LDA predicts that Ce-doped antipolar orthorhombic Pbca ZrO$_2$ with 6.25% of the cation sites occupied by Ce (epitaxially strained to the (001) plane of the polar phase at +1% biaxial strain, in its own lowest-energy orientation, single Zr$_{30}$Ce$_2$O$_{64}$ SQS) (remark: not checked against measurements) has a calculated band gap (counting any defect levels) of 2.3 eV.
PBEsol predicts that the [1$\bar{1}$1] step on the (110) surface of MoSi$_2$ (C11b structure, unreconstructed, one layer high, from the vicinal (2 1 -1) surface with terraces 5.9 Å wide, lowest-energy edge termination in PBEsol at midway chemical potentials, whose least coordinated atom is Si with 5 neighbours, stoichiometric, for the Mo atom with 9 neighbours within 3.13 Å) has an outward displacement from the bulk site (normal to the vicinal surface) of -0.03 Å, a mean change in its bond lengths from the bulk of -0.5 % and a centre of its occupied d states (relative to the Fermi level) of -2.59 eV.